Task: estimate the PBE0@PBE result for ordered Mg0.5Cd0.5Te [P3m1].
Answer: calculated minimum direct band gap 2.773 eV

Task: estimate the DFT-PBEsol result for Cd2HgTe3 [I-4m2] (-0.8% biaxial strain in the (001) plane) (remark: doubtful: the gap is so narrow that the bands may be crossed or inverted).
Answer: calculated minimum direct band gap 0.113 eV